{"formula": "alpha-Al₂O₃", "sg": "R3̄c", "case": "complex formed by substitutional germanium on the aluminum site and substitutional magnesium on the aluminum site, spin-1/2 center with charge +1 and roughly C1 symmetry", "xc": "HSE06", "remark": "HSE06, which gave the structure, may spread the hole too far", "spin population summed over all Al atoms [electrons]": -0.02, "spin population summed over all Ge atoms [electrons]": 0.00, "spin population summed over all Mg atoms [electrons]": 0.00, "spin population summed over all O atoms [electrons]": 1.01}
{"formula": "wurtzite AlN", "case": "complex formed by substitutional boron on the aluminum site and a nitrogen interstitial, 0 charge state, S = 1/2, symmetry close to Cs", "xc": "PBEsol on HSE06 geometries", "spin population summed over all Al atoms [electrons]": 0.08, "spin population summed over all B atoms [electrons]": 0.00, "spin population summed over all N atoms [electrons]": 0.92}